DFT results

compound, space group, case, theory, remark, result
Cu adatom on free-standing 1H-WS2 monolayer with a W monovacancy, -, at the saddle point for penetration through the sheet, r2SCAN+rVV10, -, sheet distortion energy (E_dist) 0.19 eV
the gas-phase reaction MoF5 + SiH4 → MoHF4 + SiH3F, -, -, transition-state theory on CCSD(T)//PBE0-D3(BJ), not checked against measurements, log10 k_eff (s⁻¹) per molecule at 100 Pa co-reactant pressure and 200 °C -2.6; log10 k_eff (s⁻¹) per molecule at 100 Pa co-reactant pressure and 300 °C -1.7; log10 k_eff (s⁻¹) per molecule at 100 Pa co-reactant pressure and 400 °C -1.1
monoclinic hafnium(IV) oxide, -, "As_O defect, threefold-coordinated O site, -1 charge state, off-center As, free-carrier scattering neglected, directionally averaged", HSE06 (partly with r2SCAN force constants) + T-matrix and Boltzmann transport, the same calculation in r2SCAN missed its lab check on dopants that give free carriers; the defect's scattering is probably a little low; the host's anharmonic force constants fit less well than usual, "lattice thermal conductivity at 300 K for a defect concentration of 1 × 10¹⁷ cm⁻³ 13.0 W/mK; 300 K lattice thermal conductivity at a defect density of 1E18 cm-3 13.0 W/mK; lattice thermal conductivity at 300 K for a defect concentration of 1 × 10¹⁹ cm⁻³ 12.4 W/mK; lattice thermal conductivity κ_L (300 K, 1e20 defects/cm³) 9.39 W/mK; lattice thermal conductivity κ_L (300 K, 1e21 defects/cm³) 4.57 W/mK"
bare TiN(100), -, "C atom (bonded to O and Mo; one of 5 alike) of intact adsorbed Mo(CO)6, coverage 0.86 per nm²", r2SCAN on r2SCAN+rVV10 geometries, "a charge-transfer final state, so the main line may lie higher", "QTAIM charge of C in the presence of the core hole, including the hole's charge 0.28 e; core-hole-induced increase in the adsorbate's Bader electron count (overestimates CT) 1.03"
CH3CHOH* dissociation to CH3CHO* + H* at the (111) surface of rhodium, -, -, harmonic transition-state theory on optB88-vdW//rev-vdW-DF2, the same calculation in rev-vdW-DF2 missed its lab check on barriers, "log10 of the forward rate coefficient in s⁻¹ at 200 °C 7.2; log10 of the forward rate coefficient in s⁻¹ at 300 °C 8.2; log10 of the forward rate coefficient in s⁻¹ at 400 °C 9.0; log₁₀(k_−1/s⁻¹), reverse step, per site with θ = 1 for each reacting adsorbate, T = 300 °C 5.4"
gaseous CH2FCH=CH2, -, name: 3-fluoropropene, binary-encounter-Bethe (BEB) theory on Hartree-Fock orbitals with an ωB97M-V threshold, not checked against measurements, Maxwellian EII rate coefficient at kT_e = 2 eV 1.3e-16 m³/s; Maxwellian EII rate coefficient at kT_e = 3 eV 1.1e-15 m³/s; Maxwellian EII rate coefficient at kT_e = 5 eV 7.8e-15 m³/s; Maxwellian EII rate coefficient at kT_e = 10 eV 4.5e-14 m³/s
a-Si3N4 with 4.3 NH2/nm² and 4.3 NH/nm², -, "reaction Ru(tmm)(CO)3 → Ru(tmm)(CO)2* + CO (Ru(tmm)(CO)3 = tricarbonyl(trimethylenemethane)ruthenium) at a full inhibitor layer of dichlorodimethylsilane (bound by SiMe2Cl2 + H* → SiC2H6Cl* + HCl; 2.6 per nm²), less one molecule per cell,, simulation cell cross-section 1.16 nm²", rev-vdW-DF2//r2SCAN+rVV10, not checked against measurements; its edge-sharing tetrahedra may be unusually reactive; one patch of a glass that a learned potential made; the slab has a lower form, reaction energy from the separated reactants to the adsorbed products 0.94 eV; ΔE_r for non-interacting reactants going to non-interacting products 1.03 eV
clean Pt(111) surface, -, "reaction Hf(MeCp)2Me2 → Hf(MeCp)2Me* + Me* (Hf(MeCp)2Me2 = dimethylbis(methylcyclopentadienyl)hafnium), simulation cell cross-section 1.07 nm²", optB88-vdW//r2SCAN+rVV10, r2SCAN+rVV10 missed its lab check on barriers; its electronic state is in doubt, saddle-point energy relative to the isolated reactants -1.47 eV
monoclinic zirconium(IV) oxide, "P21/c, No. 14", "Si_Zr–C_O complex, charge +2, at a 3-fold site of O, C1 symmetry, local vibrational mode: the 2nd highest of 2", RPBE at r2SCAN's lattice, "its lab check passed, but had no case like this", wave number within the harmonic approximation 851 cm^-1
cluster of 6 Ti atoms on the bare TaC(100) surface, -, most stable three-dimensional or standing geometry, r2SCAN+rVV10, -, "closest Ti···Ti contact within the cluster 2.42 Å; shortest adsorbate–C(surface) distance 2.00 Å; net atomic charge summed over the cluster, Bader method 3.04 e; net spin magnetisation of the cluster by Hirshfeld partitioning 3.0 Bohr magnetons; cluster–support adhesion energy, E_adh (gas-phase cluster fixed in the adsorbed geometry as reference, positive for binding) 16.51 eV"
rutile TiO2 with 2 In for Ti and 2 Sb for Ti in 8 formula units, -, "lowest arrangement found, stress-free, space group Cmmm, the ideal rutile cell's axes a ≤ b", DFT-LDA, the same calculation in PBEsol on the r2SCAN+rVV10 structure missed its lab check, electronic dielectric constant along a 5.45; optical dielectric constant along the b axis 5.45; ε^∞_cc 6.49
"H-covered Ru(0001) (θ = 1 ML, fcc sites)", -, "C atom (in C2H3; bonded to H and C, and to 3 Ru of the surface) of reacted C2H2 (turned into C2H3 (with H from the slab, on Ru)), surface coverage 0.99 nm⁻²", r2SCAN ΔSCF on r2SCAN+rVV10 geometries, not checked against measurements; other products may be lower, "C 1s binding energy shift vs. C bound to H and C in gaseous C2H2, after adding the work function of the adsorbate-free surface -2.44 eV; initial-state part of the C 1s shift (relative to C bonded to H and C in gaseous C2H2, after adding the adsorbate-free surface's work function) 1.93 eV; final-state (screening) part of the C 1s shift (relative to C bonded to H and C in gaseous C2H2, after adding the adsorbate-free surface's work function) -4.37 eV"
gaseous Cu(nacnac)(CO), -, "name: carbonyl(N,N'-dimethyl-2,4-pentanediiminato)copper", r2SCAN-D4//ωB97X-D3(BJ), not checked against measurements; more diffuse functions might bind the anion more; the ion is at best metastable, EA_adiab -0.12 eV; vertical detachment energy (VDE) of the anion 0.11 eV
2H-aluminium nitride, -, "As_Al defect, electrically neutral, 1x10^20 defects/cc", HSE06 (partly with r2SCAN force constants) + T-matrix and Boltzmann transport, the same calculation in r2SCAN missed its lab check, average phonon-defect scattering rate at 2 THz 4.1 ns⁻¹; average phonon-defect scattering rate at 3 THz 130 ns⁻¹; average phonon-defect scattering rate at 4 THz 250 ns⁻¹; average phonon-defect scattering rate at 6 THz 120 ns⁻¹; average phonon-defect scattering rate at 8 THz 110 ns⁻¹; average phonon-defect scattering rate at 12 THz 120 ns⁻¹
wurtzite GaN, P63mc, "N on Ga's site, charge +3, spin 1/2, about Cs symmetry, nucleus: N with 4 Ga at 1.93 to 1.96 Å, 2.98 Å from the atom with the most spin, mean of 2 alike", DD-PBE0 on HSE06 geometries, -, ¹⁴N Fermi contact hyperfine constant 3.89 MHz; axial part b of the ¹⁴N hyperfine interaction (A∥ = a_iso + 2b) 2.54 MHz; ¹⁴N nuclear quadrupole coupling constant 0.19 MHz; Voronoi atomic spin population ρ 0.045 electrons
WSi2, I4/mmm, "C11b structure, in biaxial tension in (100), equal strains in the plane, free along its normal", r2SCAN meta-GGA, past the first instability in r2SCAN, in-plane normal stress along [010] at maximum stress (tension positive) 32.7 GPa; in-plane normal stress perpendicular to [010] at maximum stress (tension positive) 32.9 GPa; shortest W–Si bond length at peak stress among bonds present in the unstrained crystal 2.71 Å; d_max(W–Si) at peak stress over pairs that are neighbors at zero strain 2.99 Å; smallest silicon–silicon separation at maximum stress between atoms that were neighbours at zero strain 2.72 Å; length of the longest original Si–Si bond at the stress maximum 2.85 Å